Rb3SeS2 in Immm, start: HSE06 by derived from G0W0 from HSE06 -> G₀W₀ quasiparticle gap opening relative to HSE06 1.66 eV
ReSn4Na15O18F2 in #3, start: HSE06 by derived from G0W0 from HSE06 -> G₀W₀ quasiparticle gap opening relative to HSE06 1.72 eV
Na6Cd2O2(O2)3 in R3m by derived from G0W0 from HSE06 -> G₀W₀ quasiparticle gap opening relative to HSE06 1.51 eV
As16O41 in #5, start: HSE06 by derived from G0W0 from HSE06 -> G₀W₀ quasiparticle gap opening relative to HSE06 1.48 eV
CuAu-ordered InAlAs2 in P-4m2 by derived from G0W0 from HSE06 -> G₀W₀ quasiparticle gap opening relative to HSE06 0.33 eV
Sn2BiNa7O10 in #5, start: HSE06 by derived from G0W0 from HSE06 -> G₀W₀ quasiparticle gap opening relative to HSE06 1.34 eV
Bi2TlK2F10 in #14 by derived from G0W0 from HSE06 -> G₀W₀ quasiparticle gap opening relative to HSE06 2.33 eV
CrCs8As14O4 in #5, start: HSE06 by derived from G0W0 from HSE06 -> G₀W₀ quasiparticle gap opening relative to HSE06 1.08 eV